TlBO₂ (space group #76) by r2SCAN => bulk modulus divided by modulus of rigidity 1.62, vl 2.51 km/s, transverse sound velocity 1.46 km/s, mean sound velocity vm 1.62 km/s, Debye temperature 191 K, lower limit of lattice thermal conductivity 0.47 W m⁻¹ K⁻¹
V₂Pd₁₃ (space group #2) by r2SCAN (remark: metallic, and in good metals electrons carry most of the heat) => bulk modulus divided by modulus of rigidity 2.81, vl 4.90 km/s, transverse sound velocity 2.41 km/s, mean sound velocity vm 2.70 km/s, Debye temperature 329 K, lower limit of lattice thermal conductivity 0.90 W m⁻¹ K⁻¹
zinc blende BP by r2SCAN => bulk modulus divided by modulus of rigidity 0.97, vl 11.6 km/s, transverse sound velocity 7.65 km/s, mean sound velocity vm 8.37 km/s, Debye temperature 1099 K, lower limit of lattice thermal conductivity 2.9 W m⁻¹ K⁻¹ [measured: Debye temperature = 985 K]
Y₃Au₂In₄ (space group #12) by r2SCAN (remark: metallic, and in good metals electrons carry most of the heat) => bulk modulus divided by modulus of rigidity 2.05, vl 3.80 km/s, transverse sound velocity 2.07 km/s, mean sound velocity vm 2.31 km/s, Debye temperature 238 K, lower limit of lattice thermal conductivity 0.53 W m⁻¹ K⁻¹
Sc₂Mg₂Pd₃ (space group #166) by r2SCAN (remark: metallic, and in good metals electrons carry most of the heat) => bulk modulus divided by modulus of rigidity 2.63, vl 4.76 km/s, transverse sound velocity 2.39 km/s, mean sound velocity vm 2.68 km/s, Debye temperature 301 K, lower limit of lattice thermal conductivity 0.75 W m⁻¹ K⁻¹
Sc7In3 (space group Immm) by r2SCAN (remark: metallic, and in good metals electrons carry most of the heat) => bulk modulus divided by modulus of rigidity 1.58, vl 5.18 km/s, transverse sound velocity 3.03 km/s, mean sound velocity vm 3.36 km/s, Debye temperature 351 K, lower limit of lattice thermal conductivity 0.77 W m⁻¹ K⁻¹
MgS (space group P42/mnm) by r2SCAN => bulk modulus divided by modulus of rigidity 4.40, vl 5.99 km/s, transverse sound velocity 2.50 km/s, mean sound velocity vm 2.83 km/s, Debye temperature 293 K, lower limit of lattice thermal conductivity 0.74 W m⁻¹ K⁻¹
CeNi2B2C (space group I4/mmm) by r2SCAN (remark: metallic, and in good metals electrons carry most of the heat) => bulk modulus divided by modulus of rigidity 2.64, vl 6.13 km/s, transverse sound velocity 3.07 km/s, mean sound velocity vm 3.45 km/s, Debye temperature 460 K, lower limit of lattice thermal conductivity 1.4 W m⁻¹ K⁻¹
Na₂CaP₄O₁₂ (space group #125) by r2SCAN => bulk modulus divided by modulus of rigidity 1.58, vl 6.62 km/s, transverse sound velocity 3.88 km/s, mean sound velocity vm 4.30 km/s, Debye temperature 557 K, lower limit of lattice thermal conductivity 1.5 W m⁻¹ K⁻¹
SnTaSe₄ (space group #12) by r²SCAN+rVV10 (remark: metallic, and in good metals electrons carry most of the heat) => bulk modulus divided by modulus of rigidity 1.53, vl 3.06 km/s, transverse sound velocity 1.81 km/s, mean sound velocity vm 2.01 km/s, Debye temperature 204 K, lower limit of lattice thermal conductivity 0.43 W m⁻¹ K⁻¹
YAgTeS (space group #4) by r²SCAN+rVV10 => bulk modulus divided by modulus of rigidity 2.20, vl 4.06 km/s, transverse sound velocity 2.16 km/s, mean sound velocity vm 2.41 km/s, Debye temperature 245 K, lower limit of lattice thermal conductivity 0.54 W m⁻¹ K⁻¹
Rb2NiF6 (space group Fm-3m) by r²SCAN+U => bulk modulus divided by modulus of rigidity 2.16, vl 3.06 km/s, transverse sound velocity 1.64 km/s, mean sound velocity vm 1.83 km/s, Debye temperature 214 K, lower limit of lattice thermal conductivity 0.54 W m⁻¹ K⁻¹